First-principles data

CCSD(T) with measured sublimation enthalpies and rev-vdW-DF2's formation energy of the solid gives the reaction NbBr5(g) + 7 SiH4(g) → NbSi2(s) + 5 SiH3Br(g) + 13/2 H2(g) a 298 K reaction enthalpy of -3.19 eV. ωB97M-V with measured sublimation enthalpies and rev-vdW-DF2's formation energy of the solid predicts that the reaction Sc(Me-amd)Cp2(g) + Al(N(CH3)2)3(g) → ScAl(s) + 3 CH3NCH2(g) + 6 C2H2(g) + 2 HCN(g) + 4 H2(g) (Me-amd: N,N'-dimethylacetamidinate) (remark: this method missed its lab check) has a 298 K reaction enthalpy of 22.37 eV.